| compound | case | theory | remark | result |
|---|---|---|---|---|
| amorphous mixed oxide of indium, gallium and zinc in the atomic proportions 1:1:4 | Zn atom (neighbours O at 1.97, 2.00 and 2.00 Å; H at 1.67 Å; nearest metal Zn at 3.02 Å; 1.67 Å from the defect) at an O vacancy holding two H (charge 0; as two H on metals; the missing O was bonded to 2 In and 2 Zn; nearest metals In at 2.0 Å, Zn at 2.1 Å, Zn at 2.2 Å, In at 2.9 Å and Ga at 3.1 Å) | LAK on r2SCAN geometries | such values missed their lab check; a learned potential made the glass | C_Q (e²qQ/h) of ⁶⁷Zn 16.5 MHz; η<sub>Q</sub> 0.84 |
| amorphous oxide of In and Zn in the atomic ratio 1:5 | Zn atom (bonded to 4 O; 2.55 Å from the defect) at interstitial H (charge +1; as a hydroxyl; nearest metals Zn at 2.4 Å, Zn at 2.5 Å, Zn at 2.5 Å, Zn at 2.6 Å and Zn at 2.6 Å) | HSE06 on r2SCAN geometries | such values missed their lab check; a learned potential made the glass; includes a lasting rearrangement of the glass | C_Q (e²qQ/h) of ⁶⁷Zn 27.4 MHz |
| amorphous oxide of In and Zn in the atomic ratio 1:2 | Zn atom (bonded to 4 O at 1.90 to 2.05 Å), sample 3, generated by quenching, no defect introduced | r²SCAN | such values missed their lab check; a learned potential made the glass | C_Q (e²qQ/h) of ⁶⁷Zn 21.0 MHz; η<sub>Q</sub> 0.58 |
| amorphous oxide of Ga and Zn in the atomic ratio 1:5 | Zn atom (bonded to 4 O; 3.99 Å from the defect) at an O vacancy holding one H (charge -1; as H on metal; the missing O was bonded to 4 Zn; nearest metals Zn at 1.6 Å, Zn at 1.8 Å, Zn at 2.1 Å, Zn at 2.3 Å and Zn at 3.1 Å) | r²SCAN | such values missed their lab check; a learned potential made the glass; it may ionize in a larger cell; metals trap two of the electrons, and in HSE06 such forms are almost never as stable as charge +1 | C_Q (e²qQ/h) of ⁶⁷Zn -20.8 MHz; η<sub>Q</sub> 0.28 |
| amorphous Ga-Zn oxide (Ga:Zn = 1:1) | Zn atom (bonded to 4 O; 3.79 Å from the defect) at an O vacancy holding one H (charge +1; as H on metal; the missing O was bonded to 1 Ga and 3 Zn; nearest metals Zn at 1.7 Å, Zn at 2.0 Å, Ga at 2.1 Å, Zn at 2.9 Å and Ga at 3.4 Å) | LAK on r2SCAN geometries | such values missed their lab check; a learned potential made the glass | C_Q (e²qQ/h) of ⁶⁷Zn -22.7 MHz |
| amorphous Ga-Zn oxide (Ga:Zn = 2:1) | Zn atom (bonded to 4 O; 3.43 Å from the defect) at an O vacancy (charge 0; the missing O was bonded to 3 Ga; nearest metals Ga at 1.3 Å, Ga at 1.8 Å, Ga at 2.9 Å, Zn at 3.4 Å and Ga at 3.5 Å) | HSE06 on r2SCAN geometries | such values missed their lab check; a learned potential made the glass; includes a lasting rearrangement of the glass | C_Q (e²qQ/h) of ⁶⁷Zn 28.3 MHz |
| amorphous oxide of Ga and Zn in the atomic ratio 1:2 | Zn atom (bonded to 4 O; to 3 O without the defect; 2.75 Å from the defect) at interstitial H (charge +1; as a hydroxyl; nearest metals Zn at 2.3 Å, Zn at 2.4 Å, Ga at 2.5 Å, Zn at 2.8 Å and Zn at 3.0 Å) | r²SCAN | such values missed their lab check; a learned potential made the glass | C_Q (e²qQ/h) of ⁶⁷Zn 40.3 MHz; η<sub>Q</sub> 0.80 |
| amorphous mixed oxide of indium, gallium and zinc in the atomic proportions 1:3:6 | Zn atom (bonded to 3 O and 1 H; to 4 O without the defect; 1.72 Å from the defect) at interstitial H (charge -1; as H on metal; nearest metals Zn at 1.6 Å, Zn at 1.7 Å, Zn at 2.8 Å, Zn at 2.8 Å and Ga at 2.9 Å) | LAK on r2SCAN geometries | such values missed their lab check; a learned potential made the glass; usually not the lowest form at this charge; includes a lasting rearrangement of the glass; the sign means little, as η is near 1 | C_Q (e²qQ/h) of ⁶⁷Zn -14.7 MHz |
| amorphous oxide of In and Zn in the atomic ratio 1:3 | Zn atom (bonded to 4 O; to 5 O without the defect; 2.28 Å from the defect) at an O vacancy (charge +2; the missing O was bonded to 1 In and 3 Zn; nearest metals Zn at 2.3 Å, In at 2.3 Å, Zn at 2.6 Å, Zn at 2.7 Å and Zn at 2.7 Å) | r²SCAN | such values missed their lab check; a learned potential made the glass | C_Q (e²qQ/h) of ⁶⁷Zn 15.5 MHz; η<sub>Q</sub> 0.45 |
| amorphous oxide of Ga and Zn in the atomic ratio 5:1 | Zn atom (bonded to 5 O; 3.13 Å from the defect) at interstitial H (charge +1; as a hydroxyl; nearest metals Ga at 2.4 Å, Ga at 2.4 Å, Ga at 2.6 Å, Zn at 2.7 Å and Zn at 3.1 Å) | r²SCAN | such values missed their lab check; a learned potential made the glass | C_Q (e²qQ/h) of ⁶⁷Zn -26.3 MHz; η<sub>Q</sub> 0.57 |